Calculated properties

Formula  Symmetry  Case  Method  Electronic DOS in a window of about ±0.2 eV centered on the Fermi energy [states/eV per atom]  ⟨v$_{F}$⟩ [10⁵ m/s]  ħω_p (directional average) [eV]  Bare in-plane plasma frequency ω$_{p}$,ab [eV]  c-axis unscreened plasma energy [eV]  ρ$_{0λ}$ averaged over transport directions [10⁻¹⁶ Ω m²]
Y-Cu-Sn compound Y$_{2}$CuSn  P4/mmm, tetragonal  at the lattice parameters of Y$_{2}$AgSn  r2SCAN  0.848  3.092  3.603  3.689  3.423  15.04